Simulation summary

Formula; System; Functional; Remark; Adsorption energy (negative if bound) [eV]
aniline adsorbed on amorphous SiO2 with 2.1 OSiMe3 and 2.1 OH per nm²; adsorbed as the whole molecule, 0.69 per square nanometre; r2SCAN+rVV10 in VASP; "not checked against measurements; distant slab atoms move, so it may depend on the cell's size; one small patch, and a learned potential made the glass; the surface is metastable, as it has a lower form"; -0.84